With r²SCAN, we obtain for the (0 1 0) facet of orthorhombic Zn6IrCo (Pmm2) (2 Zn termination above IrZn) a vacuum work function of 3.95 eV.

Calculations on the (11-20) facet of trigonal V2MgAg2BaO8 (P-3) (half a plane of O termination above half a plane of O and O) with r²SCAN yield an outward relaxation of surface O atoms relative to the slab center of -0.04 Å.

Calculations on Sn_Cd in monoclinic Sn2CdCaSe4 (P2/m) (in the growth regime where the defect forms most readily) with r2SCAN+rVV10 with HSE06 band edges (remark: further charges may be stable) yield a formation energy at the VBM for charge state +2 of 0.92 eV and a formation energy at the VBM for charge state 0 of 0.23 eV.

Calculations on the (1 0 0) facet of triclinic AlInCu2SeS3 (P1) (Cu termination above S and Cu, from the bulk band edges) with HSE yield an ionization potential of 5.95 eV.

With r²SCAN, we obtain for the (111) surface of ScFeC2 (P4/nmm) (ending in C over ScC) a vacuum work function of 3.85 eV.

With HSE, we obtain for monoclinic C8H6Cl2HgN4 (P2/c) a calculated band gap of the monolayer of 3.56 eV.

Calculations on InGa2Te3 (C2/m) with r2SCAN+rVV10 yield a calculated band gap of the monolayer of 1.63 eV and a calculated single-layer band gap including spin-orbit interaction of 1.55 eV.

Calculations on interstitial H in Li5TlO4 (P42/nmc) (in the growth that favours it most) with r2SCAN with HSE06 band edges (remark: further charges may be stable) yield a formation energy with the Fermi level at midgap of 0.14 eV.

Calculations on Mg_Al in Al2MgO4 spinel (Fd-3m) with r2SCAN with HSE06 band edges (remark: further charges may be stable) yield a number of unpaired electrons per defect of charge 0 of 1 and a number of unpaired electrons per defect of charge -1 of 0.00.

With HSE, we obtain for the (F_O–Mg_Si) defect complex in low quartz (SiO2) (remark: the host may rearrange around F_O–Mg_Si(+1)) a (+1/0) charge transition level above the VBM of 1.22 eV and a (+1/0) charge transition level below the CBM of 6.56 eV.

With r²SCAN, we obtain for the (Ga_Al–Li_Al) defect complex in AlN a binding energy Eb (positive = bound) for Ga_Al× + Li_Al• -> (Ga_Al–Li_Al)• of 0.02 eV, a binding energy Eb (positive = bound) for Ga_Al× + Li_Al× -> (Ga_Al–Li_Al)× of 0.05 eV, a binding energy Eb (positive = bound) for Ga_Al× + Li_Al′ -> (Ga_Al–Li_Al)′ of 0.00 eV and a binding energy Eb (positive = bound) for Ga_Al× + Li_Al′′ -> (Ga_Al–Li_Al)′′ of -0.01 eV.

With r²SCAN, we obtain for the (1 0 0) facet of orthorhombic Sc2SrO4 (Pnma) (Sr termination above O) a surface LUMO depth below the bulk conduction band minimum of 0.96 eV and an azimuthally averaged tensile surface stress of -0.5 N/m.

Calculations on the (0 0 1) facet of orthorhombic TiSi (Cmcm) (TiSi termination above TiSi) with r²SCAN yield an outward relaxation of surface Ti atoms relative to the slab center of -0.16 Å and an outward relaxation of surface Si atoms relative to the slab center of 0.13 Å.

Calculations on the (1 0 0) facet of Cs-I (half a plane of Cs termination above Cs) with r²SCAN yield an outward relaxation of surface Cs atoms relative to the slab center of -0.12 Å.

With r²SCAN, we obtain for the (Mg_In–Zr_In) defect complex in bixbyite In2O3 (Ia-3) a binding energy Eb (positive = bound) for Mg_In× + Zr_In• -> (Mg_In–Zr_In)• of 0.20 eV and a binding energy Eb (positive = bound) for Mg_In′ + Zr_In• -> (Mg_In–Zr_In)× of 0.48 eV.

With r²SCAN, we obtain for the (2 0 -1) facet of monoclinic Os3Eu2B5 (C2) (Eu termination above Os) a vacuum work function of 1.83 eV.